Mg3Cu4Al [P4/mmm]
functional: HSE06
density of states within about 0.2 eV of the Fermi level: 0.220 states/eV per atom

beta-yttrium trialuminide
functional: PBEsol
volume: 19.0 Å³/atom

monoclinic Ba3Ga2Pd3SiZn3 [Cm]
functional: PBEsol
energy of formation: -0.50 eV/atom

zinc-blende AlAs [F-43m], +0.75% biaxial strain in the (001) plane
functional: r2SCAN
density: 3.672 g/cm³
mean distance to the nearest neighbour: 2.464 Å
shortest distance from As to its first shell of neighbours: 2.464 Å
longest distance from As to its first shell of neighbours: 2.464 Å
strain normal to the (001) plane: -0.721 %
experimental value: unstrained AlAs (zincblende, F-43m): density = 3.76 g/cm³ (calculated from lattice parameter)

rhombohedral indium gallium zinc oxide [R3m]
functional: SevenNet-0 (machine-learned potential)
energy of formation: -1.68 eV/atom

orthorhombic Al3Fe6Si2V [Cmmm]
functional: PET-OMat-S (machine-learned potential)
lowest optical phonon at the zone centre (negative if imaginary): 182.3 cm⁻¹

WRh2 [Cmcm]
functional: PBEsol
density of states within about 0.2 eV of the Fermi level: 0.823 states/eV per atom
shear modulus (Hill average): 156.6 GPa
Young's modulus (Hill average): 403.6 GPa
Drude plasma energy (mean over directions): 4.701 eV
resistivity times mean free path, ρλ (mean over directions): 9.310 10⁻¹⁶ Ω m²
Poisson's ratio (Hill average): 0.289

VZrS3Te [P3m1]
functional: r2SCAN+D3(BJ)
volume: 22.5 Å³/atom

ScInAlN3 [P3m1], -0.75% uniaxial strain along [1-100]
functional: HSE12
computed smallest direct gap: 3.862 eV

monoclinic BrC3N [P2_1/m], on the lattice of C3ClN
functional: r2SCAN+D3(BJ)
remark: doubtful: it relaxed to a cell whose proportions differ from the given one's by over 8%; without LO-TO splitting
top optical phonon: 2316 cm-1

AuSbSe2 [R-3m]
functional: vdW-DF-C09
energy of formation: 0.11 eV/atom

tetragonal NiW2 [I4/mcm]
functional: revTPSS
remark: doubtful: it includes the strain energy of another functional's geometry
energy of formation: 0.08 eV/atom

hexagonal Ru3Ta4 [P6/mmm]
functional: PET-OMat-S (machine-learned potential)
lowest optical phonon at the zone centre (negative if imaginary): 77.96 cm⁻¹

rhombohedral AuInS2 [R-3m]
functional: r2SCAN+rVV10
volume: 23.5 Å³/atom

Al2Cu2S2TeSe [Cm], on the lattice of Sc2Cu2S2TeSe
functional: HSE06
mean distance to the nearest neighbour: 2.383 Å
mean distance from the Al site to its 9 nearest neighbours: 2.875 Å

RuPt3Cu2Al6 [I4mm]
functional: PET-MAD-S 1.6 (machine-learned potential)
shear modulus (Hill average): 58.17 GPa
Young's modulus (Hill average): 153.8 GPa
highest zone-centre vibration of the computed cell: 364.5 cm⁻¹
Poisson's ratio (Hill average): 0.322
longitudinal speed of sound in a polycrystal: 4.757 km/s
transverse speed of sound in a polycrystal: 2.437 km/s

hexagonal Al3Ta4 [P6/mmm]
functional: HSE06
volume: 16.5 Å³/atom

orthorhombic Cd3PbSe3Te [Pmm2], +3% biaxial strain in the (010) plane, other dimensions held
functional: r2SCAN+rVV10
energy relative to the unstrained cell: 16.48 meV/atom
mean in-plane stress, positive in tension: 2.559 GPa

SrAu [R-3m]
functional: PBEsol
energy of formation: -0.57 eV/atom

HfZrCo2As2 [P-4m2]
functional: BEEF-vdW
volume: 16.6 Å³/atom

trigonal C3Si2Ti [P3m1], -2% uniaxial strain along [0001]
functional: r2SCAN
lattice constant a: 3.158 Å
lattice constant c: 7.711 Å
density: 3.493 g/cm³
mean distance to the nearest neighbour: 1.895 Å
shortest distance from C to its first shell of neighbours: 1.857 Å
longest distance from C to its first shell of neighbours: 2.049 Å

B3N2P [Imm2]
functional: HSE06
computed smallest direct gap: 1.480 eV

tetragonal AsCa4ClTe2 [I4/mmm]
functional: r2SCAN
energy of formation: -1.90 eV/atom

hexagonal BaBi [P-6m2]
functional: PET-OMAD-S (machine-learned potential)
energy of formation: -0.87 eV/atom

CaLaPd2Sb2 [P-3m1], on the lattice of BaLaPd2Sb2
functional: HSE06
remark: without LO-TO splitting
top optical phonon: 179 cm-1

monoclinic Bi2InS3Sc6 [C2/m], on the lattice of Sc6InGa2S3
functional: r2SCAN+rVV10
density of states within about 0.4 eV of the Fermi level: 0.539 states/eV per atom

tetragonal BCu4P [P4/mmm], on the lattice of Ni4BP
functional: r2SCAN
resistivity times mean free path, ρλ (along c): 6.570 10⁻¹⁶ Ω m²

monoclinic CdSe3TeZn3 [Pm]
functional: Stillinger-Weber (force field)
volume: 25.4 Å³/atom

monoclinic AlAs3Ga4N2 [C2], at 4 GPa
functional: HISS
computed band gap: 1.99 eV

hexagonal zinc telluride [P6_422], +2.25% uniaxial strain along [0001]
functional: WC
energy relative to the unstrained cell: 2.667 meV/atom
uniaxial stress, positive in tension: 1.547 GPa

monoclinic Ca3CdCl4F4 [Pm]
functional: r2SCAN+D3(BJ)
density: 3.131 g/cm³
mean distance to the nearest neighbour: 2.411 Å
lattice constant a: 6.822 Å
lattice constant b: 3.910 Å
lattice constant c: 9.238 Å
β of the conventional cell: 104.2 °

tetragonal AgAuCaPd [I-4m2]
functional: PET-MAD-S 1.6 (machine-learned potential)
volume: 18.8 Å³/atom